Q: What does r²SCAN+rVV10 give for a free-standing 2D crystal of Ge1 S5 Se5 Sn4 in Cm (1 monolayer)?
A: The ΔE$_f$ is -0.4 eV/atom.

Task: estimate the r²SCAN result for Co1 Fe2 in Fmmm.
Answer: magnetic moment 2.4 μB per atom